Q: What does DFT-PBEsol give for the band of the bend of OH bonded to Si (mixed with the Si-O stretch of OH bonded to Si; motion of the slab's own bonds; the 3rd highest in wavenumber of 3 such; one mode per cell) at the reacting site after the step Hf-O-H* + ZnEt2 → Hf-O-ZnEt* + C2H6 (earlier: HfCl4 binds at O-H and loses Cl as HCl, then H2O replaces the grafted group's Cl with OH, releasing HCl (three times)) on Q³ α-cristobalite SiO2(101) surface (4.9 SiOH nm⁻²) (simulation cell of 1.6 nm²) (remark: not checked against measurements; another conformer than in r2SCAN+rVV10; the product may have lower forms)?
A: The infrared intensity I⊥ (per cell, field perpendicular to the surface plane) is 67 km/mol.